Computed values

Ra$_{2}$SiO$_{4}$ in C2/m was studied in r²SCAN (remark: the crystal is unstable), where its energy release (−ΔE) for reaction with water ice equals 0.19 eV per molecule.